When the calcium tin bismuth nitride Ca6SnBiN2 (space group #225) is calculated with LDA, the calculated band-gap energy is 0.0 eV.